Simulation summary

crystal & space group & case & method & volume [Å³/atom] \\
\hline
Ni₄FeRu₃ & R-3m & 5 GPa & GGA-PBE & 12.0 \\